{"formula": "Mg₃BeSeTeS₂", "sg": "Cm", "case": "+0.8% [010] uniaxial strain", "xc": "r²SCAN", "remark": "without LO-TO splitting", "top zone-centre optical mode [cm-1]": 486}
{"formula": "NaNCO", "sg": "R-3", "xc": "r2SCAN+D3(BJ)-ATM", "remark": "without LO-TO splitting", "top zone-centre optical mode [cm-1]": 2183}
{"formula": "CdB2ZrS3O3", "sg": "P1", "xc": "MACE-MPA-0 (machine-learned potential)", "enthalpy of formation [eV atom⁻¹]": -1.64}
{"formula": "A15 W₃Si", "sg": "Pm-3n", "xc": "MACE-MPA-0 (machine-learned potential)", "highest zone-center phonon frequency of the computed cell [cm-1]": 310.6}
{"formula": "trigonal silver fulminate (AgNCO)", "sg": "R-3", "xc": "r2SCAN+D3(BJ)-ATM", "calculated bandgap energy [eV]": 3.33}
{"formula": "RuSbAs", "sg": "Pmn21", "xc": "HSE06", "atomic volume [Å³/atom]": 18.7}
{"formula": "ZrHfSi", "sg": "P4/nmm", "case": "same cell size and shape as HfTiSi", "xc": "AM05", "calculated bandgap energy [eV]": 0.00}
{"formula": "PdV₂AsS₄", "sg": "P-3m1", "xc": "r²SCAN", "near-Fermi-level density of states (DOS, window half-width ≈ 0.2 eV) [states/eV per atom]": 0.479}
{"formula": "K2Na4BiAs", "sg": "Pmm2", "xc": "PET-MAD-S 1.6 (machine-learned potential)", "wavenumber of the lowest-lying optical phonon at the Brillouin zone centre (negative if imaginary) [cm-1]": 48.34}
{"formula": "BeCa₃N₂O", "sg": "P4/mmm", "xc": "PBEsol", "remark": "without LO-TO splitting", "top zone-centre optical mode [cm-1]": 1229}
{"formula": "NbTlNa₂O₄", "sg": "I-42m", "case": "-2% equibiaxial strain in (001)", "xc": "PBEsol", "strain energy E_s [meV/atom]": 2.209, "average in-plane stress (σ_xx + σ_yy)/2 (tensile > 0) [GPa]": -0.983}
{"formula": "Y2PtAu", "sg": "P4/mmm", "xc": "PBEsol", "enthalpy of formation [eV atom⁻¹]": -1.01}